DFT results

LAK on r2SCAN geometries predicts that an O atom (bonded to 4 Zn; 3.44 Å from the defect) at an O vacancy holding one H (charge -1; as H on metal; the missing O was bonded to 3 Zn; nearest metals Zn at 1.7 Å, Zn at 1.7 Å, Zn at 2.8 Å, Zn at 3.1 Å and In at 3.1 Å) in amorphous In-Zn oxide (In:Zn = 1:2) (remark: such values missed their lab check; a learned potential made the glass; it may ionize in a larger cell; metals trap two of the electrons, and in HSE06 such forms are almost never as stable as charge +1; includes a lasting rearrangement of the glass) has a quadrupole coupling C_Q of ¹⁷O of 1.88 MHz.